{"compound": "CoNiB2(010) surface", "space_group": "Amm2, orthorhombic", "system": "8.8 Å slab", "method": "PBE", "average nearest-neighbor distance ⟨dNN⟩ [Å]": 1.922, "film thickness measured between the outermost atomic centers [Å]": 7.223, "shortest interatomic distance [Å]": 1.730}
{"compound": "BaAl5O9", "space_group": "P6_3/mmc, hexagonal", "method": "MACE-MPA-0 (machine-learned potential)", "formation energy from the elements [eV per atom]": -3.1}
{"compound": "CrHf2CN2", "space_group": "P3m1", "system": "Pb substituting for Hf (next to 3 C and 3 N), 25% Pb", "method": "PBEsol", "lattice parameter a [Å]": 3.184, "lattice constant c [Å]": 7.965, "average distance from the dopant site to its 6 nearest neighbors [Å]": 2.765, "change in cell volume per atom [%]": 9.126}
{"compound": "In2Al3As4Sb", "space_group": "R3m", "system": "neutral As vacancy (site 3 of 4), 30-atom cell, from the pure elements", "method": "PBE", "remark": "doubtful: it includes the strain energy of another functional's geometry", "E_f [eV]": 2.2}
{"compound": "TaNb3N4", "space_group": "P-6m2", "system": "(11-20) surface, 7.4 Å film", "method": "SevenNet-0 (machine-learned potential)", "surface formation energy [J m-2]": 1.5}
{"compound": "NiAs-type VP", "space_group": "P63/mmc", "system": "(10-10) surface, 8.0 Å film", "method": "PW91", "remark": "doubtful: it includes the strain energy of another functional's geometry", "surface formation energy [J m-2]": 1.7}
{"compound": "Al4P2AsSb", "space_group": "Pm, monoclinic", "method": "HSE06+D3(BJ)", "theoretical max. energy gap near EF [eV]": 1.324, "theoretical ε(lowest unoccupied) − ε(highest occupied) [eV]": 1.324}
{"compound": "YNbO4", "space_group": "P2/c", "method": "SevenNet-0+D3(BJ) (machine-learned potential)", "formation energy from the elements [eV per atom]": -3.2}
{"compound": "Mg6CuSb", "space_group": "Amm2, orthorhombic", "system": "In_Mg center (next to 10 Mg and 2 Sb), doped with 2.08% indium", "method": "PBEsol", "near-Fermi-level density of states (DOS, window half-width ≈ 0.4 eV) [states/eV per atom]": 0.361}
{"compound": "AlInN2", "space_group": "P4/mmm, tetragonal", "method": "r2SCAN+D3(BJ)", "remark": "doubtful: it includes the strain energy of another functional's geometry", "mixing energy relative to AlN and InN in the Fm-3m structure [meV/atom]": 328.7}
{"compound": "SnSiO4", "space_group": "Cmmm, orthorhombic", "system": "V_O^{×} center (4-fold site), 24-atom supercell, referenced to the pure elements", "method": "SevenNet-l3i5 (machine-learned potential)", "E_f [eV]": 3.2}
{"compound": "TiWN", "space_group": "Cm, monoclinic", "system": "Zr_Ti center (site 1 of 2), doped with 11.1% zirconium", "method": "LDA", "lattice parameter a [Å]": 5.096, "b-axis lattice constant [Å]": 8.818, "lattice constant c [Å]": 4.749, "average distance from the dopant site to its 3 nearest neighbors [Å]": 2.148, "change in cell volume per atom [%]": 1.648}
{"compound": "Bi2O2Se(100) surface", "space_group": "I4/mmm, tetragonal", "system": "3.9 Å slab", "method": "HSE06", "theoretical lowest direct bandgap [eV]": 2.265}
{"compound": "Ga2AlPAs2", "space_group": "Imm2, orthorhombic", "system": "P_As^{×} center, 30 atoms per supercell", "method": "PBE0@PBE", "theoretical max. energy gap near EF [eV]": 2.684, "theoretical ε(lowest unoccupied) − ε(highest occupied) [eV]": 2.684}
{"compound": "SiO2", "space_group": "I-4", "system": "(110) surface, 18.8 Å film", "method": "PBE", "ionization potential [eV]": 8.1, "experimental value": "SiO2 (amorphous): ionisation energy = 9.4 eV"}
{"compound": "hexagonal La2O3(11-20) surface", "system": "9.8 Å slab", "method": "HSE06@PBE", "theoretical lowest direct bandgap [eV]": 4.055, "experimental value": "La2O3 (C-form, Ia-3): optical gap = 5.6 eV (film, onset of strong absorption, UV absorption edge)"}